We ran DFT-PBE on the (010) surface of Ta3CN2 in Imm2 (4.5 Å film) and found that its density of states within about 0.2 eV of the Fermi level is 0.948 states/eV per atom.
We ran DFT-PBE on the (110) face of TaCo2Al in P4/mmm (3.9 Å film) and found that its density of states within about 0.2 eV of the Fermi level is 0.997 states/eV per atom.
When a (100)-oriented film of WGeSi (about 8 Å thick, with Sn for the outermost Ge) is calculated with DFT-PBEsol, the density of states within about 0.2 eV of the Fermi level is 0.532 states/eV per atom.
When the (111) face of Li3As in Pm-3m (11.4 Å film) is calculated with DFT-PBEsol, the density of states within about 0.2 eV of the Fermi level is 0.429 states/eV per atom.